Compound  Symmetry  Functional  Remark  Formation energy referenced to the Fm-3m phases of CeO2 and SnO2 [meV atom⁻¹]
CeSn3O8  Pm-3m  r2SCAN+rVV10  doubtful: the cell and its end members may not have kept one structure  98.81